Computed values

Calculations on the AlPO4(10−12)/Cu(001) interface with r2SCAN+rVV10 with HSE06 band edges yield a Schottky barrier Φn of 3.06 eV.